First-principles data

GAM gives Ti substituting for Zr (site 2 of 3) in Zr2S3 [P-31c] (1 in 16) a density of electronic states g(E) within roughly 0.4 eV on either side of the Fermi level of 0.496 states/eV per atom.

TM predicts that a sheet of Sb₂STe₂ [R3̄m] (thickness of 2 layers) has a harmonic mean of the directional hole effective masses of 0.374 mₑ.

DD-r2SCANH gives chromium at the platinum position in HfZrPtSe₆ [Cm] (16.7% Cr doping) a maximum local spin moment of 3.041 Bohr magnetons.

DFT (PBEsol) predicts that zirconium at the hafnium position in Hf₃Si [Pm3̄n] (substitution level 1/24) has a density of electronic states g(E) within roughly 0.4 eV on either side of the Fermi level of 1.075 states/eV per atom.

rev-vdW-DF2 gives CaAu₂Al [R3̄m] (remark: doubtful: it includes the strain energy of another functional's geometry) a heat of formation of -0.66 eV atom⁻¹.

PET-MAD-S 1.6 (machine-learned potential) predicts that Pd₆Zn₂B [Fm3̄m] has an average volume per atom of 14.1 Å³ per atom.

EAM (force field) gives the (112̄0) facet of CoCu₅Al [R3m] (slab thickness = 3.8 Å) a surface formation energy of 1.75 J/m^2.

optB86b-vdW predicts that Sc4Co2Cu [R-3m] has a density of electronic states g(E) within roughly 0.2 eV on either side of the Fermi level of 0.737 states/eV per atom.

r2SCAN meta-GGA gives the (110) facet of Heusler TiCo₂Al (slab thickness = 8.1 Å) a density of electronic states g(E) within roughly 0.2 eV on either side of the Fermi level of 0.436 states/eV per atom, a spin polarization near EF of 9.11 % and a maximum local spin moment of 1.214 Bohr magnetons.

DFT (PBEsol) predicts that Ga5N2P2As [Imm2] has a transverse sound velocity vt of the polycrystalline aggregate of 3.404 km/s and a Debye characteristic temperature from elastic data of 442.4 K.

GAM gives Mn₂Zr₃S₈ [C2/m] an average volume per atom of 22.7 Å³ per atom.

vdW-DF3-opt1 predicts that the (001) facet of CaInF₆ [Fm3̄m] (slab thickness = 17.2 Å) has a vacuum work function of 9.84 eV.

SG4 gives sulfur at the phosphorus position (site 3 of 4) in Ga₂AlP₂As [P3m1] (substitution level 1/12) a ΔE_sub of 0.51 eV.

PET-OMAD-S (machine-learned potential) predicts that the (100) facet of Zr₃SnN [Cmcm] (slab thickness = 6.9 Å) has a surface formation energy of 1.98 J/m^2.

DFT (PBEsol) predicts that Y₂GaTe [R3̄m] has a heat of formation of -1.00 eV atom⁻¹.

r2SCAN meta-GGA predicts that Ba2Sr2Ir2O9 [P-3m1] has a density ρ of 6.816 g cm⁻³, an average nearest-neighbor distance ⟨dNN⟩ of 2.136 Å, a lattice parameter along the a axis of 5.745 Å, a c of 8.337 Å, an avg. distance from Ba to its 6 NNs of 2.716 Å and an avg. distance from Sr to its 6 NNs of 2.745 Å.

r2SCAN meta-GGA gives Ni substituting for Cu in Sc4Rh2AuCu [R-3m] (1 in 4) a lattice parameter along the a axis of 4.605 Å, a c of 22.61 Å, a mean dopant-site bond length (CN = 8) of 2.767 Å and a per-atom volume change ΔV/V0 of -0.411 %.

HSE06 hybrid DFT gives neutral interstitial oxygen in AuAg₁₂Sn₆ [R3̄] (38-atom supercell) a density of electronic states g(E) within roughly 0.4 eV on either side of the Fermi level of 0.275 states/eV per atom.

WC predicts that Ru₂O₅ [C2/m] has an average volume per atom of 12.7 Å³ per atom.

PBEsol+SOC gives Al substituting for Sn in TiSnS4 [P2221] (1 in 4) a net spin magnetisation per cell of 0.999 Bohr magnetons, a maximum local spin moment of 0.272 Bohr magnetons and a largest single-atom μ_orb (magnitude) of 0.002 Bohr magnetons.

r2SCAN meta-GGA gives tellurium at the aluminum position (4-fold site) in sillimanite (Al₂SiO₅) [Pnma] (substitution level 1/16) (remark: doubtful: the cell isn't fully relaxed) a net spin magnetisation per cell of 1 Bohr magnetons and a maximum local spin moment of 0.170 Bohr magnetons.

HSE06 hybrid DFT predicts that neutral bismuth on the tellurium site (next to 1 Bi and 5 In) in In₃BiTe₄ [I4/mmm] (32-atom supercell) has a density of electronic states g(E) within roughly 0.4 eV on either side of the Fermi level of 0.403 states/eV per atom.

PET-OMat-S (machine-learned potential) predicts that the (110) surface of W5Mo3 [P4/mmm] (6.7 Å film) has a surface formation energy of 3.08 J/m^2.

PET-OMat-S (machine-learned potential) gives a neutral platinum-site vacancy (site 3 of 5) in Mn₃Pt₁₂Sn [P4/mmm] (32-atom supercell, referenced to the pure elements) a ΔEf of 1.68 eV.